DFT results

Task: estimate the r2SCAN result for a neutral Al-on-Cu antisite (next to 8 Al, 5 Cu and 1 Rh) in RhCu5Al6 in Pmmm (24-atom cell, from the pure elements) (remark: doubtful: it includes the strain energy of another functional's geometry).
Answer: formation enthalpy 1.30 eV